TiSi2C3 [No. 44]; PBEsol (remark: without LO-TO splitting); highest phonon wavenumber at q = 0 (without LO–TO splitting): 786 1/cm
ZrAgAl [No. 63]; EAM (force field) (remark: doubtful: it relaxed to a cell whose proportions differ from the given one's by over 8%; without LO-TO splitting); highest phonon wavenumber at q = 0 (without LO–TO splitting): 288 1/cm
Hf3Rh2CuGaAl2 [Amm2]; PBEsol (remark: without LO-TO splitting); highest phonon wavenumber at q = 0 (without LO–TO splitting): 308 1/cm
CaIrInGa2Al [No. 51]; SevenNet-l3i5 (machine-learned potential) (remark: without LO-TO splitting); highest phonon wavenumber at q = 0 (without LO–TO splitting): 405 1/cm
TaAuAg [No. 129]; PBEsol (remark: without LO-TO splitting); highest phonon wavenumber at q = 0 (without LO–TO splitting): 192 1/cm
Nb2VMo [F-43m]; PET-OMat-S (machine-learned potential) (remark: without LO-TO splitting); highest phonon wavenumber at q = 0 (without LO–TO splitting): 252 1/cm
Ni4Zn3Ge [No. 139]; MACE-MPA-0 (machine-learned potential) (remark: without LO-TO splitting); highest phonon wavenumber at q = 0 (without LO–TO splitting): 227 1/cm
CsSrSbBr6 [No. 149]; PBEsol (remark: without LO-TO splitting); highest phonon wavenumber at q = 0 (without LO–TO splitting): 176 1/cm
Mg5Rh6Si [Cmmm]; SevenNet-0 (machine-learned potential) (remark: without LO-TO splitting); highest phonon wavenumber at q = 0 (without LO–TO splitting): 347 1/cm
NiB4 [No. 166]; PET-OMat-S (machine-learned potential) (remark: without LO-TO splitting); highest phonon wavenumber at q = 0 (without LO–TO splitting): 914 1/cm
Sr5Se4Te [No. 87]; MACE-MPA-0 (machine-learned potential) (remark: without LO-TO splitting); highest phonon wavenumber at q = 0 (without LO–TO splitting): 154 1/cm
CdIn4Sb4S [No. 160]; SevenNet-0 (machine-learned potential) (remark: without LO-TO splitting); highest phonon wavenumber at q = 0 (without LO–TO splitting): 251 1/cm
Cu2HfSSe2 [C2/m]; PET-MAD-S 1.6+D3(BJ) (machine-learned potential) (remark: without LO-TO splitting); highest phonon wavenumber at q = 0 (without LO–TO splitting): 334 1/cm
SrMg2Zn2 [I4/mmm]; PET-MAD-S 1.6 (machine-learned potential) (remark: without LO-TO splitting); highest phonon wavenumber at q = 0 (without LO–TO splitting): 245 1/cm
CsAgBiCl6 [No. 5]; SevenNet-0 (machine-learned potential) (remark: without LO-TO splitting); highest phonon wavenumber at q = 0 (without LO–TO splitting): 243 1/cm
CrGe2 [No. 62]; r2SCAN (remark: without LO-TO splitting); highest phonon wavenumber at q = 0 (without LO–TO splitting): 343 1/cm